{"formula": "Y3RuTe2", "sg": "C2/m", "xc": "r²SCAN", "mean atomic volume [Å3/atom]": 28}